First-principles data

When an F atom (bonded to Hf of the surface) of reacted NF3 (split into FNO (with O from the slab, with no bond to the surface) and 2 × F (on Hf)) on hydroxylated monoclinic HfO2(-111), with 2.3 terminal OH, 2.3 bridging OH and 2.3 H2O per nm² (coverage 0.76 per nm²) is calculated with PBEsol ΔSCF on r2SCAN+rVV10 geometries (remark: its lab check passed, but had no case like this; other products may be lower), the core-level F 1s binding energy (from the vacuum level of the adsorbate-free surface, calibrated to one measured line) is 688.59 eV.